First-principles data

Compound  Symmetry  System  Method  First-shell Nb bond distance (max.) [Å]  Strain averaged over the two transverse directions [%]
TaNbO5  Pm  -0.75% uniaxial strain along [001]  PBE  2.273  0.293